First-principles data

| crystal | symmetry | system | theory | remark | result |
|---|---|---|---|---|---|
| Al-terminated Al₃Ti(110) with an adlayer of NH₃ | - | surface cell area 1.4 nm² | r2SCAN+rVV10//rev-vdW-DF2 | not checked against measurements; at best metastable in rev-vdW-DF2 | mean adsorption energy per adsorbate (negative if bound) (5.7 per nm²) -0.52 eV |
| amorphous indium-zinc oxide (2:1 In:Zn) | - | Zn atom (bonded to 4 O at 1.93 to 2.13 Å), undefected host, quenched structure no. 2 | LAK on r2SCAN geometries | such values missed their lab check; a learned potential made the glass | quadrupole coupling C_Q of ⁶⁷Zn -28.8 MHz |
| tantalum mononitride | P6̄m2 | WC-type phase, under pure shear stress on (0001) along [21̄1̄0] | DFT-r2SCAN | - | strain energy (at 1.4% shear strain) 1.7 meV/atom; strain energy (at 3.5% shear strain) 10.3 meV/atom; strain energy (at 7% shear strain) 40.6 meV/atom; strain energy (at 10.5% shear strain) 89.3 meV/atom; strain energy (at 14% shear strain) 154.0 meV/atom |
| m-HfO₂(1̄11), initially bare, θ(HF) = 0.8 nm⁻² | - | reaction HF(g) → HF(surface, split or whole), 1.31 nm² surface cell | RPBE//r2SCAN+rVV10 | not checked against measurements; a rebuilt layer, which a real surface needn't reach | mean reaction energy (from zero up to this coverage) -1.39 eV |
| Ge-Ge scission by HF₂⁻(aq) (Ge model cluster: Ge(OH)₃-GeH₃) | - | 3 extra explicit H2O, [etchant] = 1 M, associative alternative to the lowest pathway found | LC-ωPBE-D3(BJ)/SMD//B3LYP-D4 | this method missed its lab check; ωB97M-V's barriers for Ge and SiGe are far above those from measured etch rates | Gibbs energy barrier at 25 °C (largest rise from the reactants or any minimum reached first) 160.5 kJ/mol |
| orthorhombic antipolar Hf₀.₅Zr₀.₅O₂ (space group No. 61, Pbca) containing silicon on 6.25% of its cation sites | - | lattice-matched to the polar phase's (001) plane under +1% biaxial strain, own minimum-energy orientation, cation disorder from a single Hf₁₅Zr₁₅Si₂O₆₄ SQS | r2SCAN+rVV10 | - | effective coordination number of O 3.1; mean bond length of O 2.093 Å |
| unmodified ruthenium (0001) | - | ordered monolayer of the thiol C11H22S (R-SH → RS* + ½ H2, R = undec-10-enyl) | rev-vdW-DF2 | this kind of calculation missed its lab check | packing density with the lowest energy per molecule (out of 3.97, 4.54 and 5.29) 3.97 molecules/nm² |
| titanium film strained to the in-plane lattice constant of bare TiC(100) | - | 1 monolayer | r2SCAN+rVV10 | - | work function 4.09 eV; shortest distance from the first layer to substrate C 2.04 Å; Bader charge per atom of the first layer 0.46 e; magnitude of the top layer's Hirshfeld spin moment per atom 1.48 μB; top layer's d-band centre relative to the Fermi level 1.36 eV |
| fluorine substituting for oxygen in amorphous InGaZnO₄ | - | average over sites, Fermi energy at the conduction band bottom, with respect to ½F₂ and ½O₂ | DD-PBE0 | a learned potential made the glass; not checked against measurements; some sites trap no further electrons; some of its traps are shallow in r2SCAN, and may ionise in a larger cell | formation energy (charge -1) 0.37 eV |
| 3R-indium(II) selenide | - | Znᵢ defect | DFT-HSE06 | a further charge may be stable; a lower state may be missing; this method missed its lab check | highest stable charge 2 e; lowest stable charge 0.00 e |
| tantalum metal | Im3̄m | [111] tensile test under a steady hydrostatic tensile preload of 2 GPa, otherwise free to deform, stress and strain zeroed after preloading | DFT-r2SCAN | the structure may change to another form before the highest stress | strain enthalpy (at 9.4% tensile strain) 79.6 meV/atom; strain enthalpy (at 10% tensile strain) 87.4 meV/atom; strain enthalpy (at 12.5% tensile strain) 120.2 meV/atom; strain enthalpy (at 15% tensile strain) 158.2 meV/atom; strain enthalpy (at 17.5% tensile strain) 202.4 meV/atom |
| thiophene adsorbed on amorphous SiO2 with 4.1 F per nm² | - | 0.69 intact molecules per nm² | ωB97M-V//r2SCAN+rVV10 | not checked against measurements; one small patch, and a learned potential made the glass; the surface is metastable, as it has a lower form | adsorption energy (negative if bound) -0.55 eV |
| vapor-phase elimination of atomic F from CF₃CF₂CH₃ to give CH₃CF₂CF₂ | - | parent molecule: 1,1,1,2,2-pentafluoropropane | B2GP-PLYP-D3(BJ)//ωB97X-D3(BJ) | not checked against measurements | bond dissociation energy at 0 K 5.28 eV |
| SrZn₅ | Pnma | relaxed using the r2SCAN functional, b the shortest axis and a the longest | DFT-HSE06 | - | mean Fermi velocity 6.29 ×10⁵ m/s |
| gas-phase reaction SbEt3 + H2O → SbEt2(OH) + C2H6 | - | - | transition-state theory on CCSD(T)//PBE0-D3(BJ) | not checked against measurements; the barrier from the reactants' complex may be much higher | log10 of the rate per molecule in s⁻¹ under 100 Pa of the co-reactant (200 °C) -19.0; log10 of the rate per molecule in s⁻¹ under 100 Pa of the co-reactant (300 °C) -15.2; log10 of the rate per molecule in s⁻¹ under 100 Pa of the co-reactant (400 °C) -12.5 |
| adsorbed CH₃NCH₂ on Si–Ti-terminated C54-TiSi₂(131) (lattice constants ordered a < b < c) | - | - | detailed balance with unit sticking on r2SCAN+rVV10//rev-vdW-DF2 | the same calculation in rev-vdW-DF2 missed its lab check on binding energies | log10 of the desorption rate constant in s⁻¹ (200 °C) -6.3; log10 of the desorption rate constant in s⁻¹ (300 °C) -2.0; log10 of the desorption rate constant in s⁻¹ (400 °C) 0.9 |
| non-crystalline Al₂O₃ layer over a non-crystalline SiO₂ underlayer | - | Si atom (bonded to 3 O at 1.63 to 1.71 Å and 1 Al at 2.39 Å; 1.5 Å from the defect's centre; 0.3 Å into the amorphous Al2O3 from the interface) at an O vacancy (charge 0; 0.6 Å into the amorphous Al2O3 from the interface) in a stack | r2SCAN ΔSCF on HSE06 geometries | atoms' shifts narrowly missed their lab check; one small model of the interface; the frozen core made Si's shifts 12% too large in test molecules; includes this model's interface dipole | core-level Si 2p binding-energy shift (relative to the mean line inside the amorphous SiO2 without the defect) -1.77 eV |
| gaseous cyclo[C(CH2CH3)CH2CH2CH2CH2CH] | - | - | PBE0-D3(BJ) | - | shortest C-H distance 1.080 Å; longest C-H distance 1.10 Å; shortest C-C distance 1.330 Å; longest C-C distance 1.52 Å |
| gas-phase reaction Al(iPr)3 + HF → Al(iPr)2F + C3H8 | - | - | PBE0-D3(BJ) | not checked against measurements; the reactants first form a complex; the barrier from the reactants' complex may be much higher | activation enthalpy at 298 K (one step, from separated reactants) -30.6 kJ/mol; activation entropy at 298 K and 1 bar (one step, from separated reactants) -159 J/(mol K) |
| bare Mo(110) | - | surface Mo atom (bonded to 10 Mo, and to O of the adsorbate; 0.1 Å above the adsorbate-free surface's top heavy atom; one of 3 alike) beside intact adsorbed acetic acid, coverage 0.89 per nm² | RPBE ΔSCF on r2SCAN+rVV10 geometries | - | core-level Mo 3d5/2 binding energy (from the Fermi level, calibrated to one measured line) 227.84 eV; core-level Mo 3d5/2 binding-energy shift (relative to the substrate's own line) -0.06 eV |
| adsorbed Mo(CO)₆ on Si(110):H with every surface Si site bearing one H | - | 0.80 intact molecules per nm² | r2SCAN+rVV10 | - | net Bader charge on the adsorbate -0.03 e; vacuum level shift on adsorption -0.04 eV |
| bare Cu(111) slab | - | reaction Ru(EtCp)2 → C14H17Ru* + H* (by C-H scission; Ru(EtCp)2 = bis(ethylcyclopentadienyl)ruthenium) at a full inhibitor layer of ethanethiol (bound by EtSH → C2H5S* + ½ H2; 6.1 per nm²), less one molecule per cell,, 1.48 nm² supercell, gas pressure 10 Pa | transition-state theory on r2SCAN+rVV10 | not checked against measurements; assumes that the H is carried off; with estimated vibrations | log10 of the net rate per site in s⁻¹, ignoring competing reactions (150 °C) -8.2; log10 of the net rate per site in s⁻¹, ignoring competing reactions (250 °C) -6.8; log10 of the net rate per site in s⁻¹, ignoring competing reactions (350 °C) -5.7 |
| 4-formula-unit SrTiO₃ perovskite supercell with 1 La substituted for Sr and 1 Al for Ti | - | lowest-energy configuration found, (001) film under -3% biaxial strain, space group P2 | r2SCAN+rVV10 | not checked against measurements; for one orientation of the dopants | mean bond length of Al 1.884 Å; shortest bond of Al 1.850 Å; effective coordination number of Al 5.8; largest displacement of Al from its ideal site 0.00 Å; largest displacement of O from its ideal site 0.40 Å |
| H2O adsorbed on GaN(0001), with NH2 on three in four of the top Ga atoms and NH3 on the rest | - | coverage 0.95 per nm², intact | HSE06-D3//r2SCAN+rVV10 | not checked against measurements; the slab has an unscreened polarization field | adsorption energy (negative if bound) -0.34 eV |
| CHCHCHC adsorbed on I-precovered Rh(111) with 3.0 I atoms per nm² | - | surface cell area 1.01 nm² | RPBE//rev-vdW-DF2 | the same calculation in rev-vdW-DF2 missed its lab check on clean surfaces | formation energy (against CH4(g) and H2(g)) 5.51 eV; change in adsorption energy from the clean surface (positive if weaker) 0.25 eV |
| one added water molecule (whole or as two hydroxyls) in amorphous In-Ga oxide (In:Ga = 2:1) | - | at a site beside a void where it rests at charge 0 as two hydroxyls, with O bonded to In at 2.12 Å, In at 2.27 Å, In at 2.50 Å, and O bonded to Ga at 1.99 Å, In at 2.12 Å, Fermi level at the conduction band minimum, against water vapour | DFT-r2SCAN | a learned potential made the glass; not checked against measurements, and a related check on crystals missed; without dispersion; one site in one model | formation energy (charge 0) -1.45 eV |
| gaseous Ir(thd) | - | name: (2,2,6,6-tetramethyl-3,5-heptanedionato)iridium | B2GP-PLYP-D3(BJ)//ωB97X-D3(BJ) | not checked against measurements; spin-contaminated | vertical electron affinity 0.10 eV |
| hydroxyl-covered (0001) face of alpha-Al₂O₃ bearing 15.3 bridged OH groups per square nanometre | - | S atom (in C2H5S; bonded to C, and to Al of the surface; accepting 2 H bonds from O) of the adsorbed product of the step OH* + EtSH → SEt* + H2O, adsorbate coverage of 0.73 per nm² | r2SCAN ΔSCF on r2SCAN+rVV10 geometries | not checked against measurements; the product may have lower forms | core-level S 2p3/2 binding-energy shift (relative to S bonded to H and C in gaseous EtSH) -3.86 eV; initial-state part of the S 2p3/2 shift (relative to S bonded to H and C in gaseous EtSH) -2.05 eV; final-state (screening) part of the S 2p3/2 shift (relative to S bonded to H and C in gaseous EtSH) -1.81 eV |
| Pt(CH₃C(O)CHC(CH₂)O)* → Pt* + CH₃C(O)CHC(CH₂)O* on Pt(111) | - | - | harmonic transition-state theory on r2SCAN+rVV10//rev-vdW-DF2 | the same calculation in rev-vdW-DF2 missed its lab check on barriers | log10 of the forward rate constant in s⁻¹ (200 °C) 3.2; log10 of the forward rate constant in s⁻¹ (300 °C) 5.0; log10 of the forward rate constant in s⁻¹ (400 °C) 6.3; log10 of the backward rate constant in s⁻¹ (300 °C, per site at unit coverages) 8.3 |
| gaseous CuCl(NMe3) | - | name: chloro(trimethylamine)copper | binary-encounter-Bethe (BEB) theory on Hartree-Fock orbitals with an ωB97M-V threshold | not checked against measurements; its ionization threshold is unsure; Hartree-Fock's electronic state may differ from DFT's | electron-impact ionization rate coefficient (Maxwellian electrons, kT = 2 eV) 5.9e-16 m³/s; electron-impact ionization rate coefficient (Maxwellian electrons, kT = 3 eV) 3.8e-15 m³/s; electron-impact ionization rate coefficient (Maxwellian electrons, kT = 5 eV) 2.2e-14 m³/s; electron-impact ionization rate coefficient (Maxwellian electrons, kT = 10 eV) 1.1e-13 m³/s |
| amorphous mixed oxide of indium, gallium and zinc in the atomic proportions 1:2:1 | - | Ga atom (bonded to 4 O; 2.85 Å from the defect) at an O vacancy holding two H (charge +2; as one H on metal and a hydroxyl; the missing O was bonded to 1 In, 2 Ga and 1 Zn; nearest metals Zn at 1.8 Å, In at 2.0 Å, Ga at 2.4 Å, Ga at 2.8 Å and Ga at 3.2 Å) | DFT-r2SCAN | not checked against measurements; a learned potential made the glass; includes a lasting rearrangement of the glass; without the cell's charged background, about 0.2 eV higher per unit of positive charge; with the core hole its sign may differ | initial-state Ga 1s binding-energy shift (relative to its element's mean in the defect-free film) -0.05 eV; initial-state Ga 1s binding-energy shift (relative to the same atom without the defect) 0.15 eV |
| Ti–O cleavage reaction Ti(OH)₃–OSi(OH)₃ + HF + H₃O⁺ in water (titanium silicate cluster model) | - | microsolvated by 3 additional H2O, c(preassociated etchant) = 1 mol/L, entering ligand first adds to the metal center | B3LYP-D4/C-PCM | this method missed its lab check; the metal has fewer neighbors than in many solids, so may react far more easily than its film; the metal may hold too few waters; ωB97M-V's barriers on metals are below measured ones; forms with a further bridge, which can be much lower, were left out | Gibbs energy rise at 25 °C (between the two points that set ωB97M-V's barrier) 42.2 kJ/mol |